Calculated properties

PBEsol ΔSCF on r²SCAN+rVV10 geometries run on bare amorphous InGaZnO4, surface In atom (bonded to 3 O, and to N of the adsorbate; 1.0 Å below the adsorbate-free surface's top heavy atom) beside the adsorbed product of the step Hf(NMe2)3* → Hf(NMe2)2* + NMe2* (earlier: Hf(NMe2)4 dissociates at its bond to NMe2), coverage 0.86 per nm² (remark: its lab check passed, but had no case like this; one small patch, and a learned potential made the glass; the product may have lower forms) finished: indium 3d5/2 core-electron binding energy shift (ΔCEBE) from the same level in the substrate = -0.02 eV
HSE06 ΔSCF on r²SCAN+rVV10 geometries run on hydroxylated alpha-phase Al2O3 (0001) with 15.3 × 10¹⁴ bridging OH groups per cm², In atom (bonded to 6 O, and to O of the surface) of intact adsorbed In(acac)3, at a coverage of 0.73/nm² (remark: not checked against measurements) finished: core-level In 3d5/2 binding-energy shift (relative to In bonded to 6 O in gaseous In(acac)3) = -0.26 eV
r²SCAN ΔSCF on r²SCAN+rVV10 geometries run on clean bixbyite In2O3(111) surface, surface In atom (bonded to 5 O, and to O of the adsorbate; 1.2 Å below the adsorbate-free surface's top heavy atom; one of 2 alike) beside intact adsorbed hexafluoroacetylacetone (enol), at a coverage of 0.56/nm² (remark: its lab check passed, but had no case like this) finished: indium 3d5/2 core-electron binding energy shift (ΔCEBE) from the same level in the substrate = 0.14 eV, initial-state contribution to the In 3d5/2 core-level shift relative to the substrate peak = 0.05 eV, In 3d5/2 core-level shift from the substrate line (final-state part only) = 0.09 eV
r²SCAN ΔSCF on r²SCAN+rVV10 geometries run on clean (110) surface of In0.5Ga0.5As, surface In atom (bonded to 3 As, and to O of the adsorbate; 0.5 Å below the adsorbate-free surface's top heavy atom) beside intact adsorbed O2, at a coverage of 0.69/nm² (remark: its lab check passed, but had no case like this; the alloy is an ordered stand-in; a bond of the surface opens) finished: indium 3d5/2 core-electron binding energy shift (ΔCEBE) from the same level in the substrate = 0.25 eV, initial-state contribution to the In 3d5/2 core-level shift relative to the substrate peak = 0.00 eV, In 3d5/2 core-level shift from the substrate line (final-state part only) = 0.25 eV
PBEsol ΔSCF on r²SCAN+rVV10 geometries run on β-Si3N4(10-10) surface with 4.5 NH2 and 4.5 NH groups per nm², In atom (bonded to 3 C, and to N of the surface) of intact adsorbed InMe3, at a coverage of 0.76/nm² (remark: not checked against measurements) finished: In 3d5/2 core-level shift vs. In bonded to 3 C in gas-phase TMIn = -2.51 eV
r²SCAN ΔSCF on r²SCAN+rVV10 geometries run on clean (110) surface of InP, surface In atom (bonded to 3 P, and to N of the adsorbate; 0.3 Å below the adsorbate-free surface's top heavy atom; one of 2 alike) beside the adsorbed product of the step N2H4 → NHNH2* + H* (N2H4 dissociates at a bond to H), at a coverage of 0.68/nm² (remark: its lab check passed, but had no case like this; the product may have lower forms) finished: indium 3d5/2 core-electron binding energy shift (ΔCEBE) from the same level in the substrate = -0.11 eV, initial-state contribution to the In 3d5/2 core-level shift relative to the substrate peak = -0.38 eV, In 3d5/2 core-level shift from the substrate line (final-state part only) = 0.27 eV